With r2SCAN+rVV10, we obtain for Li4 Na2 S3 (I4/mmm, No. 139) a calculated electronic band gap of 4.00 eV. With DFT-PBE, we obtain for RbAlF4 (P-4) a calculated direct band gap of 6.80 eV. Calculations on Br7 Ir3 Te1 (Cm, No. 8) with G0W0 with spin-orbit coupling yield a calculated electronic band gap of 2.05 eV. With r2SCAN+rVV10, we obtain for AgF2 (argentic fluoride) (Cmce, No. 64) a volumetric mass density of 5.95 g/cc and a cohesion energy of 2.99 eV atom⁻¹. Experiment gives AgF2 (orthorhombic, Pbca) a density of 5.942 g/cm³. With DFT-HSE06, we obtain for Bi3 O4 S2 Y1 (Cm, No. 8) a calculated direct band gap of 2.78 eV. Calculations on Mn2 Se3 (R3m, No. 160) with DFT-r2SCAN yield a volume of 21.5 Å3/atom. Calculations on K2Se3 (P21212) (no spin) with DFT-r2SCAN yield a heat of formation of -0.91 eV atom⁻¹. Calculations on Ba2 Hf1 O6 Ti1 (Fm-3m, No. 225) with DFT-r2SCAN yield a heat of formation of -3.53 eV atom⁻¹. Calculations on Li5Cr2H13 (C2/m) with DFT-r2SCAN yield a volume of 7.9 Å3/atom. Calculations on B1 Be1 H5 (Cc, No. 9) with DFT-PBE yield a heat of formation of -0.08 eV atom⁻¹. With PBE+U, we obtain for F5 Fe2 Na1 O1 (Imm2, No. 44) a calculated electronic band gap of 2.70 eV. With DFT-r2SCAN, we obtain for Ba5 Ga5 Pt1 (P-6m2, No. 187) a volumetric mass density of 6.32 g/cc, a cohesion energy of 3.24 eV atom⁻¹ and a total density of states (TDOS) at EF of 0.56 per eV per atom.